Computed values

An In atom (neighbours O at 2.14, 2.15, 2.26 and 2.32 Å; H at 1.73 Å; nearest metal Zn at 3.08 Å; 1.73 Å from the defect) at an O vacancy with one H 2.9 Å away (charge -1; as H on metal; the missing O was bonded to 2 In, 1 Ga and 1 Zn; the metals nearest to the vacant site are Ga at 1.6 Å, In at 1.9 Å, Zn at 2.3 Å, In at 2.3 Å and Zn at 3.0 Å) in amorphous phase of In-Ga-Zn-O with 2:1:1 cation stoichiometry was studied in r²SCAN ΔSCF (remark: not checked against measurements; a learned potential made the glass; it may ionize in a larger cell; metals trap two of the electrons, and in HSE06 such forms are almost never as stable as charge +1; without the cell's charged background, about 0.2 eV higher per unit of positive charge), where its core-level In 3d binding-energy shift (relative to its element's mean in the defect-free film) equals -0.18 eV.
Within hybrid DFT (HSE06), the molecular N2 interstitial defect in amorphous InZnO (In/Zn = 1/1) (remark: a learned potential made the glass; not checked against measurements; a lower hop is often missed; one hop doesn't show how mobile it is) is found to have a standard deviation over sites beside voids of the lowest single-hop barrier (charge 0, N2 moves to another place) of 0.78 eV.
the reaction Ru(cymene)(chd)* → Ru(cymene)* + chd* on Ru(0001) precovered with 5.0 O per nm² (1.59 nm² cell, chd: 1,3-cyclohexadiene, cymene: p-cymene) was studied in harmonic transition-state theory on r²SCAN+rVV10//rev-vdW-DF2 (remark: the same calculation in rev-vdW-DF2 missed its lab check on clean surfaces' barriers; the barrier may be too high, as the path starts above the reactants' lowest state; the path may rise further; only an estimate, as no saddle converged; may be too fast, as any rise to the separated fragments isn't counted), where its log10 of the forward rate constant in s⁻¹ (200 °C) equals -0.6, its log10 of the forward rate constant in s⁻¹ (300 °C) equals 1.8 and its log10 of the forward rate constant in s⁻¹ (400 °C) equals 3.5.
A C atom (bonded to 3 H and In; C-In 2.14 Å) of intact adsorbed InMe3 on amorphous HfO2 surface at a coverage of 6.7 F atoms per nm² (adsorption density 0.84 nm⁻²) was studied in r²SCAN ΔSCF on r²SCAN+rVV10 geometries (remark: not checked against measurements; one small patch, and a learned potential made the glass; the surface is metastable, as it has a lower form), where its core-level C 1s binding-energy shift (relative to C bonded to 3 H and In in gaseous InMe3) equals -0.48 eV, its initial-state part of the C 1s shift (relative to C bonded to 3 H and In in gaseous InMe3) equals 0.59 eV and its final-state (screening) part of the C 1s shift (relative to C bonded to 3 H and In in gaseous InMe3) equals -1.07 eV.
The etch step (*O)2SiF2 + HF(g) → (*O)SiF3 + *OH (HF breaking the Si-O back bond, with a neighbouring group of the surface as the proton's relay) on amorphous SiO2 with 4.1 OH per nm² (at a site where one Si atom starts bonded to F at 1.58, F at 1.58, O at 1.59, O at 1.61 Å, 1.45 nm² cell) was studied in rev-vdW-DF2//r²SCAN+rVV10 (remark: r2SCAN+rVV10 missed its lab check on barriers; one patch of a glass that a learned potential made; one site of one small amorphous model; the surface is metastable, as it has a lower form), where its reverse barrier equals 2.04 eV.
Within hybrid DFT (HSE06), the Te_Si–S_Si pair in Si (charge +1, spin 1/2, about Cs symmetry, nucleus: Si with 1 S at 2.31 Å and 3 Si at 2.33 to 2.35 Å, with the most spin, mean of 2 alike) (remark: probably depends on the cell's size; sensitive to the k-mesh; the isotropic part lacks core polarization) is found to have an isotropic ²⁹Si hyperfine coupling a of -28.0 MHz and an axial ²⁹Si hyperfine coupling b (A∥ = a + 2b) of -8.82 MHz.
Within r²SCAN + Landauer transport, Ag at the Σ13 (431)[-111] symmetric tilt grain boundary in bcc Mo (substituting for Mo, 3.95 solute atoms per nm²) (remark: this method missed its lab check on pure metals' clean boundaries; may not be converged) is found to have a specific resistance added to the clean boundary's of 0.115 fΩ m², a specific resistance of 0.926 fΩ m², a mean electron reflection probability of 52.3 % and a Landauer conductance per area of 0.5646 ×10¹⁵ S/m².
Within transition-state theory with Eckart tunneling on PBE0-D3(BJ)//ωB97X-D3(BJ), the reaction of WO(OH)F3 with H2O to form WO(OH)2F2 and HF in the gas phase (remark: the same calculation in ωB97M-V missed its lab check on rates) is found to have a log10 of the rate constant in cm³ molecule⁻¹ s⁻¹ (100 °C, high-pressure limit) of -15.4, a log10 of the rate constant in cm³ molecule⁻¹ s⁻¹ (200 °C, high-pressure limit) of -15.2, a log10 of the rate constant in cm³ molecule⁻¹ s⁻¹ (300 °C, high-pressure limit) of -15.1 and a log10 of the rate constant in cm³ molecule⁻¹ s⁻¹ (400 °C, high-pressure limit) of -14.9.